## CuPtMg<sub>4</sub>Ge<sub>2</sub> (space group P-6m2, #187)
r²SCAN results
volume: 17.6 Å³ per atom

## BeBa<sub>2</sub>As<sub>2</sub> (space group Cmc2<sub>1</sub>, #36)
HSEsol results
volume: 29.7 Å³ per atom

## AlAgHg<sub>2</sub>Te<sub>4</sub> (space group I-42m, #121)
PBEsol results
volume: 32.2 Å³ per atom

## ordered In<sub>0.4</sub>Al<sub>0.6</sub>As (space group I-4m2, #119), at 1 GPa
rMS-RPBEl results
volume: 25.2 Å³ per atom